{"compound": "La12InSn3", "space_group": "P4/mmm", "method": "r2SCAN meta-GGA", "net spin moment μS from a spin-orbit calculation [μB per formula unit]": 0.50}
{"compound": "K2Li2ThO4", "space_group": "C2/m", "method": "r2SCAN meta-GGA", "formation enthalpy [eV atom⁻¹]": -2.5}
{"compound": "FeTeBr7", "space_group": "No. 1", "method": "r2SCAN+U+rVV10", "electron effective mass [m0]": 24.00}
{"compound": "Ca3PtIn3Sn2", "space_group": "P-62m", "method": "r2SCAN meta-GGA", "average atomic basin volume of calcium from Bader analysis [Å^3]": 14.7, "average atomic basin volume of platinum from Bader analysis [Å^3]": 29.9, "average atomic basin volume of indium from Bader analysis [Å^3]": 25.4, "average atomic basin volume of tin from Bader analysis [Å^3]": 38.1}
{"compound": "Pd2PtAg6", "space_group": "No. 12", "method": "r2SCAN meta-GGA", "average atomic basin volume of palladium from Bader analysis [Å^3]": 16.7, "average atomic basin volume of platinum from Bader analysis [Å^3]": 19.4, "average atomic basin volume of silver from Bader analysis [Å^3]": 15.8}
{"compound": "La2Cu3InAl4", "space_group": "No. 115", "method": "r2SCAN meta-GGA", "electric field gradient Vzz at La [×10²¹ V/m²]": 7.37, "ηQ(La)": 0.44, "modulus of the lanthanum nuclear quadrupole coupling e²Qq/h [MHz]": 36.7, "highest La NQR frequency [MHz]": 7.71, "electric field gradient Vzz at In [×10²¹ V/m²]": -9.92, "ηQ(In)": 0.00}
{"compound": "NbBeBi", "space_group": "No. 63", "method": "r2SCAN+rVV10", "average atomic basin volume of niobium from Bader analysis [Å^3]": 17.1, "average atomic basin volume of beryllium from Bader analysis [Å^3]": 5.1, "average atomic basin volume of bismuth from Bader analysis [Å^3]": 33.8}
{"compound": "PdIn8Sn2", "space_group": "No. 12", "method": "r2SCAN meta-GGA", "free-carrier plasma frequency [eV]": 5.85, "Fermi-surface rms average of vF [×10⁵ m/s]": 9.37, "ρ0λ product [×10⁻¹⁶ Ω m²]": 14.2, "plasma frequency along the direction where it is lowest [eV]": 4.78, "plasma frequency along the direction where it is highest [eV]": 6.39, "resistivity–mean free path product along the best axis [×10⁻¹⁶ Ω m²]": 12.3}
{"compound": "Zr3RhIr2Zn3", "space_group": "No. 189", "method": "r2SCAN meta-GGA", "free-carrier plasma frequency [eV]": 3.43, "Fermi-surface rms average of vF [×10⁵ m/s]": 3.00, "ρ0λ product [×10⁻¹⁶ Ω m²]": 13.5, "plasma frequency along the direction where it is lowest [eV]": 3.21, "plasma frequency along the direction where it is highest [eV]": 3.54, "resistivity–mean free path product along the best axis [×10⁻¹⁶ Ω m²]": 12.3}
{"compound": "CsMnBi", "space_group": "No. 129", "method": "r2SCAN+rVV10", "rigidity modulus [GPa]": 11.5, "E-modulus [GPa]": 29.1, "negative ratio of transverse to axial strain": 0.26, "ρ [g/cm3]": 6.25, "bulk modulus [GPa]": 20.1, "AU": 1.5}
{"compound": "AgAu14Al", "space_group": "No. 123", "method": "r2SCAN meta-GGA", "Ag 4d orbital occupancy per atom": 9.9, "centroid of the occupied Ag 4d PDOS (EF = 0) [eV]": -4.66, "Au 5d orbital occupancy per atom": 9.8, "centroid of the occupied Au 5d PDOS (EF = 0) [eV]": -4.48, "Al 3p orbital occupancy per atom": 2.5, "centroid of the occupied Al 3p PDOS (EF = 0) [eV]": -4.53}
{"compound": "YHfAl4", "space_group": "No. 216", "method": "r2SCAN meta-GGA", "imaginary part of the dielectric constant due to interband transitions at 3 eV": 16, "imaginary part of the dielectric constant due to interband transitions at 5 eV": 9.4}
{"compound": "BiGaO3", "space_group": "No. 54", "method": "r2SCAN meta-GGA", "C44 [GPa]": 51.0, "C55 [GPa]": 30.6, "C66 [GPa]": 59.3}
{"compound": "Cs2ZrI6", "space_group": "Fm-3m", "method": "r2SCAN+rVV10", "Cs 5p orbital occupancy per atom": 6.0, "occupied Cs 5p band centre relative to the VBM [eV]": -7.50, "Zr 4d orbital occupancy per atom": 2.6, "I 5p orbital occupancy per atom": 5.4, "occupied I 5p band centre relative to the VBM [eV]": -1.48}
{"compound": "GdTiO3Cl", "space_group": "C2/m", "method": "r2SCAN meta-GGA", "rigidity modulus [GPa]": 42.6, "E-modulus [GPa]": 112, "negative ratio of transverse to axial strain": 0.31, "ρ [g/cm3]": 5.23, "bulk modulus [GPa]": 94.8, "AU": 0.50}
{"compound": "MnSnF6", "space_group": "P312", "method": "r2SCAN+U shifted to the HSE06 gap", "long-wavelength limit of the optical refractive index n∞": 1.49, "ion-clamped dielectric constant": 2.21, "real part of the complex refractive index at 589 nm": 1.50, "birefringence in the long-wavelength limit": 0.014, "optical birefringence at 589 nm": 0.016, "νd": 55}
{"compound": "LaRuSi3", "space_group": "No. 107", "method": "r2SCAN meta-GGA", "NN Ru–Si separation [angstrom]": 2.37, "NN La–Si separation [angstrom]": 3.12}
{"compound": "KTl2TbBr6", "space_group": "R3", "method": "r2SCAN+rVV10", "E(VB) − E(VB−1) [eV]": 0.08}
{"compound": "Mg2ZnGa", "space_group": "No. 38", "method": "r2SCAN meta-GGA", "average partial charge on magnesium by Bader partitioning [e]": 1.51, "average partial charge on zinc by Bader partitioning [e]": -1.40, "average partial charge on gallium by Bader partitioning [e]": -1.62}
{"compound": "BaLa2Mn3O9", "space_group": "P-3c1", "method": "r2SCAN+U", "resistivity × MFP, worst axis [×10⁻¹⁶ Ω m²]": 76.1, "transport spin polarisation [%]": 100}
{"compound": "BaCu3", "space_group": "R-3m", "method": "r2SCAN meta-GGA", "rigidity modulus [GPa]": 21.8, "E-modulus [GPa]": 57.9, "negative ratio of transverse to axial strain": 0.33, "ρ [g/cm3]": 6.38, "bulk modulus [GPa]": 55.2, "AU": 3.0}
{"compound": "Ag5GaAl2", "space_group": "No. 71", "method": "r2SCAN meta-GGA", "modulus of the aluminum nuclear quadrupole coupling e²Qq/h [MHz]": 3.99, "highest Al NQR frequency [MHz]": 1.09}
{"compound": "C20H20Cl2N2O4", "space_group": "No. 2", "method": "HSE06 hybrid DFT", "calculated band-gap energy [eV]": 2.6}
{"compound": "KNi(SeO4)2", "space_group": "P-1", "method": "r2SCAN+U", "largest on-site spin moment (sphere-integrated) [μ_B]": 1.10}